{"formula": "clean Si(001)-(2×1) surface, εxx = εyy = −1.5%", "case": "reaction Ge2H6(g) → GeH3* + GeH3* (dissociative adsorption; the two halves go to facing atoms of two dimer rows) at whichever two nearby dimer atoms give the lowest path (bare Si and bare Si), 2.29 nm² surface cell", "xc": "transition-state theory on r²SCAN+rVV10", "remark": "this method missed its lab check on barriers; a state with two lone dangling bonds may have a lower, spin-polarized form", "log10 of the reaction rate per free site in s⁻¹ from the gas at 1 Torr and 400 °C": 1.6, "log10 of the reaction rate per free site in s⁻¹ from the gas at 1 Torr and 600 °C": 1.7, "log10 of the reaction rate per free site in s⁻¹ from the gas at 1 Torr and 800 °C": 1.8, "log10 of the reaction rate per free site in s⁻¹ from the gas at 1 Torr and 1000 °C": 1.9, "log10 of the surface reaction rate constant in s⁻¹, starting from the adsorbed state, at 400 °C": 7.9, "log10 of the surface reaction rate constant in s⁻¹, starting from the adsorbed state, at 600 °C": 9.0}
{"formula": "clean (010)-oriented NiSi surface (Pnma convention, b shorter than a and c)", "case": "surface Si atom (bonded to 4 Ni and Si, and to C of the adsorbate; level with the adsorbate-free surface's top heavy atom; one of 3 alike) beside intact adsorbed benzene, surface concentration Γ = 0.89 nm⁻²", "xc": "PBEsol ΔSCF on r²SCAN+rVV10 geometries", "remark": "its lab check passed, but had no case like this; the thin slab distorts; the surface is metastable, as it has a lower form", "Si 2p3/2 core-level binding energy relative to EF (calibrated against one experimental peak) [eV]": 99.76, "XPS chemical shift of Si 2p3/2 from the substrate component [eV]": -0.01}
{"formula": "non-crystalline HfF4", "case": "reaction Hf(acac)3* + F* → Hf vacancy + HfF(acac)3(g) at a top Hf atom (originally bonded to 6 F), 1.39 nm² surface cell", "xc": "ωB97M-V//r²SCAN+rVV10", "remark": "not checked against measurements; a state may be metastable; crowded by its periodic images; includes a rearrangement of the surface; one site of one small amorphous model", "E_des of the etch product [eV]": 3.75}
{"formula": "antiperovskite AlSc3C", "sg": "Pm-3m, cubic", "case": "r²SCAN geometry", "xc": "HSE06 hybrid DFT", "remark": "its Fermi surface is small, so slight doping could change this greatly", "ballistic conductance per unit area across the (001) plane [×10¹⁵ S/m²]": 0.0490, "ballistic conductance per unit area across the (110) plane [×10¹⁵ S/m²]": 0.0447, "ballistic conductance per unit area across the (111) plane [×10¹⁵ S/m²]": 0.0454}
{"formula": "gallium arsenide", "sg": "F-43m, cubic", "case": "Mg substituting for Ga at the (110) antiphase boundary, after lateral translation from the ideal structure, q = -1, ΔE = E(defect at fault) − E(defect in bulk)", "xc": "PBEsol on rescaled r²SCAN geometries (VASP)", "remark": "not checked against measurements; the reference site may not be converged", "segregation energy at a site with 1 gallium and 3 arsenic neighbours, 0.9 Å from the fault centre [eV]": 0.524, "relative energy of the site adjacent to 4 arsenic atoms at a distance of 3.0 Å from the middle of the fault [eV]": -0.098}
{"formula": "amorphous In-Ga-Zn oxide (In:Ga:Zn = 4:2:3)", "case": "O atom (bonded to 1 In, 2 Ga and 1 Zn at 1.89 to 2.37 Å), defect-free, quenched sample 6", "xc": "LAK on r²SCAN geometries", "remark": "such values missed their lab check; a learned potential made the glass", "C_Q(¹⁷O) [MHz]": -3.16}
{"formula": "initially bare NiO(100) after substitution of 5.8 O per nm², each by 2 Cl", "case": "reaction O(surface) + Cl2(g) → 2 Cl(surface) + 1/2 O2(g), 1.38 nm² surface cell", "xc": "HSE06//r²SCAN+rVV10", "remark": "not checked against measurements; a rebuilt layer, which a real surface needn't reach", "mean energy of reaction for building up this coverage from zero [eV]": -0.56}
{"formula": "elementary step CCHCHCHCCC* → CCHCHCHC* + C2* on NiAl(110) with mixed Al/Ni termination", "xc": "optB88-vdW//rev-vdW-DF2", "remark": "the same calculation in rev-vdW-DF2 missed its lab check", "activation energy from the adsorbed reactant [eV]": 1.04}
{"formula": "H2O adsorbed on graphite(0001)", "case": "molecularly adsorbed at 0.77 per nm²", "xc": "r²SCAN+rVV10", "net Bader charge of the adsorbate [e]": -0.01, "ΔΦ [eV]": -0.03}
{"formula": "Ga-Zn-O in the amorphous phase (Ga:Zn at. ratio 1:5)", "case": "Zn atom (bonded to 4 O; 3.20 Å from the defect) at an O vacancy holding two H (charge 0; as two H on metals; the missing O was bonded to 2 Ga and 1 Zn; nearest metals Ga at 1.7 Å, Zn at 1.9 Å, Ga at 2.9 Å, Zn at 3.4 Å and Zn at 3.6 Å)", "xc": "LAK on r²SCAN geometries", "remark": "such values missed their lab check; a learned potential made the glass; includes a lasting rearrangement of the glass; the sign means little, as η is near 1", "⁶⁷Zn C_Q [MHz]": 17.2}
{"formula": "Cu3Au-type Ir3Sc", "xc": "PBEsol + Boltzmann transport", "remark": "the same calculation in r2SCAN missed its lab check; the mean free path is too short for Boltzmann transport to be reliable", "ρph(295 K) [uOhm cm]": 18.4, "ρph(373 K) [uOhm cm]": 23.2, "ρph(673 K) [uOhm cm]": 40.3}
{"formula": "isolated Au atom on substrate-free 1H-WSe2 single layer with a same-side Se vacancy pair on nearest-neighbour sites of the upper face", "case": "relaxed adsorption configuration, approached from below", "xc": "r²SCAN+rVV10", "remark": "this method missed its lab check", "z − z_mid, with z_mid the mid-plane of the sheet [Å]": -3.81}
{"formula": "a-InGaZnO (In:Ga:Zn = 4:1:1)", "case": "O atom (neighbours In at 2.02 Å (which has 4 O), In at 2.06 Å (5 O), In at 2.23 Å (6 O)), quenched structure 1, no defects, broadening of 1 eV, energy axis shifted so the ZnO peak matches experiment", "xc": "r²SCAN with half a core hole", "remark": "not checked against measurements; a learned potential made the glass", "absolute height of the 1st of 3 peaks in the oxygen K-edge absorption spectrum [Mb]": 0.84, "O K-edge XANES peak height (absolute cross section, 2nd of 3 peaks) [Mb]": 0.91, "O K-edge absorption cross section at the 3rd of 3 peaks [Mb]": 0.45}
{"formula": "threefold-coordinated Si with two O and one Si neighbours and an unpaired dangling bond, near the SiO2/Si(001) interface (model 2)", "case": "0.9 Å into the amorphous SiO2 from interface 1, total charge +1, reaction: Si-H + H on an anion → bare Si + H2", "xc": "r2SCAN meta-GGA", "remark": "one path at one site in one model; the bonds that change differ from those named; the reactants have a lower arrangement; the same calculation in HSE06 missed its lab check", "EIS − [E(DB⁰) + E(H2, gas) + E(h⁺ at Si VBM)] [eV]": -0.19}
{"formula": "a-InGaZnO (In:Ga:Zn = 3:1:1)", "case": "H atom (neighbours In at 1.82 Å (which has 4 O), In at 1.99 Å (4 O); nearest O at 2.48 and 2.71 Å) at an O vacancy holding one H (charge +1; as H on metal; the missing O was bonded to 3 In; nearest metals In at 2.1 Å, In at 2.1 Å, In at 2.1 Å, Ga at 3.5 Å and In at 3.8 Å)", "xc": "LAK on r²SCAN geometries", "remark": "such values missed their lab check, which had only other elements; a learned potential made the glass", "NQCC C_Q for ²H [MHz]": 0.067, "asymmetry parameter of the nuclear quadrupole interaction": 0.12}
{"formula": "[NbO(C2H3O2)(OH)3(H2O)]- in aqueous media", "case": "distorted octahedral, singlet, ligand bound by 1 carboxyl O; ligand, in any protonation state: acetate", "xc": "B3LYP-D4/C-PCM with no outer waters", "d(Nb–O_carboxyl) [Å]": 2.164, "Nb–oxo bond length [Å]": 1.748, "shortest distance from Nb to a coordinated hydroxide oxygen [Å]": 1.973, "longest Nb–OH bond [Å]": 1.989, "Nb–O distance to the aqua ligand [Å]": 2.469}
{"formula": "amorphous Al2O3 with 7.2 OH per nm²", "case": "reaction [C4H9O3P]H* + Mo(NtBu)2(NMe2)2 → [C4H9O3P]Mo(NtBu)2(NMe2)* + HNMe2 (Mo(NtBu)2(NMe2)2 = bis(tert-butylimido)bis(dimethylamido)molybdenum) at a full inhibitor layer of butylphosphonic acid (bound by BuPO3H2 + OH* → PC4H10O3* + H2O; 5.4 per nm²), 1.11 nm² cell", "xc": "HSE06-D3(BJ)//r²SCAN+rVV10", "remark": "not checked against measurements; crowded by its periodic images; one patch of a glass that a learned potential made; the reference layer relaxed to a lower form; the slab has a lower form", "activation energy Ea referenced to the adsorbed state [eV]": 1.35}
{"formula": "interstitial O2 in an amorphous In–Ga–Zn oxide with atomic ratio In:Ga:Zn = 1:2:1", "xc": "DD-PBE0", "remark": "a learned potential made the glass; not checked against measurements, and a related check on crystals missed", "std. dev. of the (0/-2) CTL over sites bordering voids [eV]": 0.19, "std. dev. of the (0/-1) CTL over sites bordering voids [eV]": 0.28, "std. dev. of the (-1/-2) CTL over sites bordering voids [eV]": 0.24}
{"formula": "tetragonal HfO2:Si (P42/nmc, Si at 6.25% of cations)", "case": "in-plane lattice fixed to the polar phase's (001) plane at -1% biaxial strain, most stable orientation of this phase, one Hf30Si2O64 special quasirandom structure", "xc": "DFT-LDA", "remark": "the same calculation in r2SCAN+rVV10 missed its lab check; the tetragonal cell is distorted, and is tetragonal only on average", "average clamped static dielectric constant": 30.8, "out-of-plane static dielectric constant (constant strain, c axis in plane)": 33.4, "lowest eigenvalue of the clamped static dielectric tensor": 19.0, "ε2^S (static, ε1^S ≤ ε2^S ≤ ε3^S, principal values)": 33.3, "maximum principal static dielectric constant, strain-clamped": 40.2}
{"formula": "clean Ru(0001)", "case": "reaction Ru(dmpd)2 → C14H21Ru* + H* (by C-H scission; Ru(dmpd)2 = bis(2,4-dimethylpentadienyl)ruthenium) at a full inhibitor layer of acetylacetone (enol) (bound by Hacac → C5H7O2* + ½ H2; 2.5 per nm²), less one molecule per cell,, 1.57 nm² surface unit cell, gas-phase pressure of 10 Pa", "xc": "transition-state theory on r²SCAN+rVV10", "remark": "not checked against measurements; assumes that the H is carried off; with estimated vibrations", "log10 of the net rate per site in s⁻¹ at 150 °C, ignoring competing reactions": 3.9, "log10 of the net rate per site in s⁻¹ at 250 °C, ignoring competing reactions": 2.8, "log10 of the net rate per site in s⁻¹ at 350 °C, ignoring competing reactions": 2.0}
{"formula": "gas-phase dissociative ionization e⁻ + GaMe2Cl → GaMe2 + Cl⁺ + 2 e⁻", "xc": "B2GP-PLYP-D3(BJ)//ωB97X-D3(BJ)", "remark": "not checked against measurements", "thermochemical threshold Eth(0 K) [eV]": 17.59}
{"formula": "hydroxylated monoclinic ZrO2(-111) facet bearing 4.5 bridging OH groups per square nanometer", "case": "reaction Ru(tmm)(CO)3 → Ru(tmm)(CO)2* + CO (Ru(tmm)(CO)3 = tricarbonyl(trimethylenemethane)ruthenium) at a full inhibitor layer of (dimethylamino)trimethylsilane (bound by SiMe3(NMe2) + H* → SiC3H9* + C2H7N; 3.0 per nm²), 1.33 nm² surface unit cell, gas-phase pressure of 10 Pa", "xc": "transition-state theory on ωB97M-V//r²SCAN+rVV10", "remark": "not checked against measurements; from a constrained structure, not a true saddle; the final products' energy is unknown; with estimated vibrations", "log10 of the net rate per site in s⁻¹ at 150 °C, ignoring competing reactions": -39.5, "log10 of the net rate per site in s⁻¹ at 250 °C, ignoring competing reactions": -32.1, "log10 of the net rate per site in s⁻¹ at 350 °C, ignoring competing reactions": -27.0}
{"formula": "beta-silicon nitride", "case": "Ti_Si–H_i center, in the q = +1 charge state", "xc": "r2SCAN meta-GGA", "Bader charge of one Si atom 4.0 Å from the defect center [e]": 3.09}
{"formula": "isolated neutral Ni–Br atom pair", "case": "zero of energy at infinitely separated atoms, lowest electronic state obtained", "xc": "scalar-relativistic PBE0", "remark": "not checked against measurements", "energy relative to the separated atoms at R = 1.2 Å [eV]": 36.81, "energy relative to the separated atoms at R = 1.3 Å [eV]": 21.94, "energy relative to the separated atoms at R = 1.4 Å [eV]": 12.45, "energy relative to the separated atoms at R = 1.5 Å [eV]": 6.327, "energy relative to the separated atoms at R = 1.6 Å [eV]": 2.385, "energy relative to the separated atoms at R = 1.8 Å [eV]": -1.681}